DFT results

formula, space group, method, largest linear electro-optic coefficient [pm/V], largest product of the cubed refractive index and the Pockels coefficient [pm/V], maximum electro-optic figure of merit n³r/ε (ε along the field) [pm/V]
Mo2SeS3, P-6m2, r2SCAN and r2SCAN+rVV10, 0.06, 3.52, 0.23